Computed values

1. ScSbO₄(001) surface [P2₁/c], 10.5 Å thin film: r²SCAN+D3(BJ) E_surf 1.75 J/m²
2. Mg₃MoN₃ [Cmcm], germanium substitutional on nitrogen (site 2 of 2), sublattice concentration 1/12: LDA (remark: doubtful: the cells may differ in a second way, such as a distortion that only some of them made, so their differences needn't come from the stated change) calculated widest DOS gap near the Fermi level EF 0.456 eV
3. W₄Rh₅Zn(101) surface [P4/mmm], 10.9 Å thin film: r²SCAN+SOC (remark: doubtful: it includes the strain energy of another functional's geometry) E_surf 3.01 J/m²
4. Y₂Sb(100) surface [P4/nmm], 4.4 Å thin film: GGA-PBEsol (remark: doubtful) density of states within about 0.2 eV of the Fermi energy 1.554 states/eV per atom